Computed values

LDA (VWN) predicts that ScSbSe2Te in R3m, #160 has a hole mass (harmonic mean over directions) of 0.785 m_e.
rSCAN gives SnPb7S2Se6 in Pm (remark: doubtful) a hole mass (harmonic mean over directions) of 0.129 m_e.
DFT (PBE) predicts that Ga3AlP3As in Cm (-1.5% biaxial strain in the (001) plane) has a hole mass (harmonic mean over directions) of 0.214 m_e, an energy relative to the unstrained cell of 4.663 meV/atom and a mean in-plane stress, positive in tension of -2.264 GPa.
GFN1-xTB (tight binding) gives AgCuBr2 in R-3m, #166 (remark: doubtful) a hole mass (harmonic mean over directions) of 1.937 m_e.